First-principles data

Within r²SCAN+rVV10 shifted to the HSE06 gap, CsI$_4$In$_2$Na (space group P2/m, monoclinic) is found to have a refractive index extrapolated to infinite wavelength of 2.11, an ε$_{inf}$ of 4.44, a real part of the complex refractive index at 589 nm of 2.24, a static electronic birefringence of 0.017, a 589 nm birefringence of 0.019 and a threshold energy for direct absorption of 1 per micrometer of 2.89 eV.
LaGd2Mg3CdIn2 (space group Amm2) was studied in r2SCAN meta-GGA, where its calculated electronic band gap equals 0.00 eV.
HfNi$_2$Zn$_3$ (space group P6/mmm, hexagonal) was studied in r2SCAN meta-GGA, where its number of electrons in occupied 5d states per Hf atom equals 3.4, its normalized first moment of the occupied Hf 5d projected density of states about E$_F$ equals -2.19 eV, its number of electrons in occupied 3d states per Ni atom equals 9.0, its normalized first moment of the occupied Ni 3d projected density of states about E$_F$ equals -1.88 eV, its number of electrons in occupied 3d states per Zn atom equals 10 and its normalized first moment of the occupied Zn 3d projected density of states about E$_F$ equals -7.51 eV.
Within r2SCAN meta-GGA, Sr5InAl2 (space group I4/mcm) is found to have a volume dependence of the magnetic moment, ∂ln m/∂ln V of -0.01 and a bulk modulus (K) of 24.2 GPa.
BGe$_3$V$_5$ (space group P6$_3$/mcm, hexagonal) was studied in r2SCAN meta-GGA, where its formation energy from the elements equals -0.50 eV/atom.
Within r²SCAN+rVV10, FrAsSe3 (space group P21) is found to have a m$_e$* (20° from a*) of 0.56 m0, an electron mass parallel to the b-axis of 0.76 m0 and an electron effective mass m$_e$* at 20° from c of 1.5 m0.
BaCuPt (space group P$\bar{6}$m2, hexagonal) was studied in r2SCAN meta-GGA, where its shortest Pt–Cu bond length equals 2.51 Å and its shortest Ba–Pt bond length equals 3.38 Å.
Within r2SCAN meta-GGA, AsIrSe (space group Pca2$_1$, orthorhombic) is found to have an electron effective mass for density of states calculations of 0.72 m0, a N$_c$ at 300 K of 1.5e+19 per cm³, an energy separation to the next conduction band of 0.56 eV, a hole effective mass of 0.59 m0, a hole density-of-states effective mass of 2.4 m0 and a valence band effective density of states N$_v$ at 300 K of 9.3e+19 per cm³.
Within r2SCAN meta-GGA, CuS$_3$SbSr (space group P2$_1$/m, monoclinic) is found to have a calculated electronic band gap of 1.05 eV.
Within r2SCAN meta-GGA, Ag$_6$La$_2$Pd$_3$ (space group P$\bar{6}$2m, hexagonal) is found to have a V$_{zz}$(La) of 0.80 ×10²¹ V/m², an EFG asymmetry parameter η at the La site of 0.00, an abs(C$_Q$) for La of 3.98 MHz, a max. NQR freq. (La) of 0.854 MHz, a V$_{zz}$(Pd) of -12.0 ×10²¹ V/m² and an EFG asymmetry parameter η at the Pd site of 0.35.
Ge$_2$HfNb$_2$ (space group P4/mbm, tetragonal) was studied in r2SCAN meta-GGA, where its average interband ε₂ between 800 and 2500 nm equals 41.
Within r²SCAN+rVV10, AgCaCl$_4$Cs (space group P2$_1$/m, monoclinic) is found to have an electron effective mass at 6° from the a axis of 0.51 m0 and an effective electron mass m*$_e$ (⊥ to that direction) of 0.48 m0.
Within r2SCAN meta-GGA, NiRuV$_2$ (space group P4/mmm, tetragonal) is found to have an electronic density of states at the Fermi level N(E$_F$) of 0.91 per eV per atom.
Within r²SCAN+U+rVV10, PbFe2Cl8 (space group C2/m) is found to have an average volume per atom of 27.9 Å3/atom.
Within r2SCAN meta-GGA, Sr2Ru5Ga9 (space group I4/mmm) is found to have an unscreened plasma energy of the conduction electrons of 2.07 eV, an energy of the lowest plasmon mode of 15.57 eV, a solar energy absorption of an opaque layer of 50 %, a fraction of daylight transmitted by a 10-nm-thick film of 23 %, a hyperbolic window width of 0.00 eV and an average interband ε₂ between 800 and 2500 nm of 25.
Within r2SCAN meta-GGA, GeRu$_3$Sc$_3$Si$_2$ (space group P$\bar{6}$2m, hexagonal) is found to have a reflectance at 450 nm of 50 %, a reflectance at 550 nm of 46 %, a reflectance at 633 nm of 55 % and a reflectance at 650 nm of 57 %.
Within r²SCAN+rVV10, AgInSnBr6 (space group P42nm) is found to have an average volume per atom of 31.1 Å3/atom.
Al$_3$Y$_2$Zn$_2$ (space group Cmcm, orthorhombic) was studied in r2SCAN meta-GGA, where its ε′(633 nm) equals 1.4 and its dielectric loss factor ε″ at 633 nm wavelength equals 31.
Within r2SCAN meta-GGA, Ge$_2$MgNa$_4$S$_6$ (space group C2, monoclinic) is found to have a calculated smallest direct gap of 3.03 eV.
Within r2SCAN meta-GGA, CdF$_4$Sr (space group I4$_1$/a, tetragonal) is found to have a non-SOC r2SCAN band gap of 5.03 eV.
SSe$_2$ (space group C2, monoclinic) was studied in HSE06 hybrid DFT, where its calculated smallest direct gap equals 2.25 eV and its calculated E$_g$ (with SOC) equals 2.03 eV.
Within r²SCAN+rVV10 shifted to the HSE06 gap, S$_6$SrTa$_2$ (space group C2/m, monoclinic) is found to have a refractive index extrapolated to infinite wavelength of 2.72, an ε$_{inf}$ of 7.42, a real part of the complex refractive index at 589 nm of 3.23, a static electronic birefringence of 0.203, a 589 nm birefringence of 0.433 and a threshold energy for direct absorption of 1 per micrometer of 2.20 eV.
Within r²SCAN+U, Cu$_2$Eu$_3$P$_4$Zn$_2$ (space group P$\bar{3}$m1, trigonal) is found to have a Curie–Weiss temperature of 40 K.
Within r²SCAN+U, CuO$_{10}$Si$_4$Zn (space group P4/ncc, tetragonal) is found to have an energy above the hull (EAH) of 66 meV atom⁻¹ and a crystal density of 3.54 g/cm3.